Simulation summary

Bi-substituted SrHfO3 perovskite (2 Bi replacing Sr, 1 Sr vacancy, 8-f.u. cell), minimum-energy configuration among those sampled, fully optimized, Pm symmetry, a ≤ b ≤ c in pseudocubic notation, monodomain, clamped-cell response at 0 K by PBEsol (remark: the same calculation in r2SCAN+rVV10 missed its lab check; the cell is polar, so this may be a frozen ferroelectric's response) -> smallest principal component of the static permittivity tensor 28.6, median eigenvalue of the static permittivity tensor εs 38.7, largest principal static dielectric constant 43.6